DFT results

At the LDA (VWN) level, Ba4PoTe3 (space group Pm-3m) (remark: doubtful: it includes the strain energy of another functional's geometry) shows an energy relative to the composition-weighted average of BaPo and BaTe in their Fm-3m forms of 3.106 meV atom⁻¹.